Computed values

According to WC, a germanium substitutional on silicon (Ge_Si) (4-fold site) in La2Au4GaSi3 (P-4m2, tetragonal) (substitution level 1/12) (remark: doubtful: it includes the strain energy of another functional's geometry) has an energy of substitution of 0.00 eV.

At the LDA level, Ag substituting for Pt in Mg4IrPtAl2 (P-6m2) (1 in 4) (remark: doubtful: it includes the strain energy of another functional's geometry) shows an energy of substitution of 2.10 eV.

According to N12, Zr substituting for Cr (12-fold site) in Cr (Pm-3n) (1 in 32) (remark: doubtful: it includes the strain energy of another functional's geometry) has an energy of substitution of 2.07 eV.

At the WC level, a barium substitutional on calcium (Ba_Ca) (next to 4 As and 6 Pt) in CaPtAs (Pmc21, orthorhombic) (substitution level 1/8) (remark: doubtful: it includes the strain energy of another functional's geometry) shows an energy of substitution of 0.45 eV.

At the vdW-DF2 level, Sb substituting for Se in BaYAgS2Se (Cmcm) (1 in 6) (remark: doubtful: it includes the strain energy of another functional's geometry) shows an energy of substitution of 2.97 eV.

According to PET-OMat-S (machine-learned potential), a tantalum substitutional on hafnium (Ta_Hf) in HfNi2ZnAl4 (I4/mmm, tetragonal) (substitution level 1/4) has an energy of substitution of 0.52 eV.

At the HSE level, a manganese substitutional on titanium (Mn_Ti) (site 5 of 5) in Ti7VSi8 (Pmmm, orthorhombic) (substitution level 1/14) shows an energy of substitution of 1.00 eV.

At the GGA-PBEsol level, a vanadium substitutional on tantalum (12-fold site) in Ta3B2 (P4/mbm, tetragonal) (substitution level 1/18) shows an energy of substitution of -0.19 eV.

At the LDA level, a lead substitutional on silver (Pb_Ag) in Ca2IrAgC (P4/mmm, tetragonal) (substitution level 1/6) (remark: doubtful: it includes the strain energy of another functional's geometry) shows an energy of substitution of -0.75 eV.

According to GGA-PBEsol, a niobium substitutional on scandium (Nb_Sc) in LaSc2Ga2 (I4/mmm, tetragonal) (substitution level 1/10) has an energy of substitution of 0.71 eV.

At the r2SCAN+SOC level, a lanthanum substitutional on strontium (La_Sr) in SrCa2Zn2 (C2/m, monoclinic) (substitution level 1/5) (remark: doubtful: it includes the strain energy of another functional's geometry) shows an energy of substitution of 0.28 eV.

According to r2SCAN+D3(BJ)-ATM, an antimony substitutional on tin (Sb_Sn) in AgBiSnS4 (Imma, orthorhombic) (substitution level 1/4) has an energy of substitution of 1.07 eV.

According to r2SCAN+D3(BJ)-ATM, P substituting for N in Zr6In2N (Fm-3m) (1 in 4) has an energy of substitution of 1.43 eV.

According to r²SCAN, a tellurium substitutional on cadmium (Te_Cd) in chalcopyrite CdSnAs2 (substitution level 1/8) has an energy of substitution of 2.24 eV.

According to PET-OMat-S (machine-learned potential), an iodine substitutional on tellurium (I_Te) (site 2 of 5) in ordered PtS0.75Te1.25 (P3m1, trigonal) (substitution level 1/20) (remark: doubtful: it includes the strain energy of another functional's geometry) has an energy of substitution of 0.84 eV.

According to r2SCAN+SOC, Ag substituting for Au (site 1 of 4) in Au4In3Sn3 (P3m1) (1 in 12) (remark: doubtful: it includes the strain energy of another functional's geometry) has an energy of substitution of 0.68 eV.

At the r²SCAN level, Ti substituting for V (site 2 of 3) in V5Al (C2/m) (1 in 20) shows an energy of substitution of 0.11 eV.

According to HSE, Ge substituting for As (site 2 of 5) in In2Ga2BAs5 (Cm) (1 in 15) (remark: doubtful: it includes the strain energy of another functional's geometry) has an energy of substitution of 1.40 eV.

According to r²SCAN, a cerium substitutional on plutonium (Ce_Pu) in Na3PuO4 (Fmmm, orthorhombic) (substitution level 1/4) (remark: doubtful: it includes the strain energy of another functional's geometry) has an energy of substitution of -0.26 eV.

At the GGA-PBEsol level, a gallium substitutional on zinc (Ga_Zn) in ZnIn2SiO6 (R-3, rhombohedral) (substitution level 1/4) shows an energy of substitution of 0.26 eV.

According to LAK, Hf substituting for W in WAl5 (P6322) (1 in 6) (remark: doubtful: it includes the strain energy of another functional's geometry) has an energy of substitution of 0.24 eV.

At the r²SCAN level, Nb substituting for Ta in Hf2TaMoSi2 (Pmc21) (1 in 4) shows an energy of substitution of -0.03 eV.

According to optPBE-vdW, a copper substitutional on magnesium (Cu_Mg) in Mg2AuZn3 (R-3m, rhombohedral) (substitution level 1/8) (remark: doubtful: it includes the strain energy of another functional's geometry) has an energy of substitution of 0.62 eV.

At the r²SCAN level, Pt substituting for Co in Zr6CoSi2 (P31m) (1 in 6) shows an energy of substitution of -1.77 eV.

At the r²SCAN level, an iron substitutional on cobalt (Fe_Co) in ZrTaCoSi2 (I-4m2, tetragonal) (substitution level 1/5) (remark: doubtful) shows an energy of substitution of 0.05 eV.

At the PET-OMat-S (machine-learned potential) level, a gallium substitutional on germanium (Ga_Ge) in Nb4GeC2Sb (P-6m2, hexagonal) (substitution level 1/4) shows an energy of substitution of 0.11 eV.

According to PET-OMat-S (machine-learned potential), a gallium substitutional on indium (Ga_In) (next to 3 As and 1 P) in In2Al4P3As3 (P3m1, trigonal) (substitution level 1/8) has an energy of substitution of -0.49 eV.

At the GGA-PBEsol level, a germanium substitutional on nitrogen (Ge_N) (4-fold site) in LaTaN2O (P21/m, monoclinic) (substitution level 1/12) shows an energy of substitution of 4.40 eV.

According to optB88-vdW, a ruthenium substitutional on aluminum (Ru_Al) in Zr3AlC2 MAX phase (substitution level 1/6) (remark: doubtful: it includes the strain energy of another functional's geometry) has an energy of substitution of 1.14 eV.

According to HSE, a selenium substitutional on arsenic (Se_As) (site 1 of 2) in Cd2Sn2As3Sb (C2, monoclinic) (substitution level 1/12) (remark: doubtful: it includes the strain energy of another functional's geometry) has an energy of substitution of -0.01 eV.

According to optB88-vdW, a scandium substitutional on platinum (Sc_Pt) (next to 3 Pt and 3 Te) in mitrofanovite Pt3Te4 (substitution level 1/12) (remark: doubtful: it includes the strain energy of another functional's geometry) has an energy of substitution of -1.60 eV.

At the GGA-PBEsol level, an iron substitutional on iridium (Fe_Ir) (next to 8 Ir and 4 Rh) in VIr6Rh (P4/mmm, tetragonal) (substitution level 1/24) shows an energy of substitution of 0.07 eV.